First-principles data

C15 TiCo$_{2}$ (space group Fd-3m, #227), Ge atom occupying a Co lattice site, 1 in 16 / r2SCAN+rVV10 / substitutional energy: -1.1 eV
MgP$_{2}$H$_{10}$O$_{10}$ (space group P-1, #2), Te atom occupying a P lattice site, 1 in 4 / r²SCAN (remark: doubtful: it includes the strain energy of another functional's geometry) / substitutional energy: 5.6 eV
ZrMo2VS8 (space group Pmm2), As substituting for S (next to 2 Mo and 1 V), 1 in 16 / PET-MAD-S 1.6 (machine-learned potential) (remark: doubtful: it includes the strain energy of another functional's geometry) / substitutional energy: 1.7 eV
Sc$_{2}$SbTe (space group R-3m, #166), Mo atom occupying a Sc lattice site, 1 in 14 / mBEEF (remark: doubtful: it includes the strain energy of another functional's geometry) / substitutional energy: 3.8 eV